Calculated properties

HSE06 ΔSCF on r2SCAN geometries run on melt-quenched amorphous InGaZnO₄ (quench rate 270 K/ps), O atom (neighbours Ga at 1.78 Å (which has 4 O), Zn at 1.91 Å (4 O), Zn at 2.03 Å (3 O); 2.67 Å from the defect) at an O vacancy holding one H (charge -1; as H on metal; the missing O was bonded to 1 In, 1 Ga and 2 Zn; nearest metals Zn at 1.8 Å, In at 2.0 Å, Ga at 2.2 Å, Zn at 2.3 Å and In at 3.4 Å) (remark: not checked against measurements; a learned potential made the glass; it may ionize in a larger cell; metals trap two of the electrons, and in HSE06 such forms are almost never as stable as charge +1; includes a lasting rearrangement of the glass; without the cell's charged background, about 0.2 eV higher per unit of positive charge) finished: ΔBE(O 1s) relative to the O mean in the defect-free film = -0.27 eV